formula  symmetry  theory  remark  result
Ag2AlGaSSe3  P1  r²SCAN  -  average nearest-neighbor distance around Ga (CN = 4) 2.387 angstrom
RbMnVCl6  P312  SevenNet-l3i5 (machine-learned potential)  without LO-TO splitting  highest-frequency Γ mode without LO–TO splitting 270 cm⁻¹